Calculated properties

| Crystal | Space group | Theory | E_above_hull [meV per atom] | Atomisation energy per atom [eV per atom] | Density ρ [g/cm³] |
|---|---|---|---|---|---|
| C10H9Cl2N3O5 | P-1 | r²SCAN+rVV10 | 270 | 4.87 | 1.85 |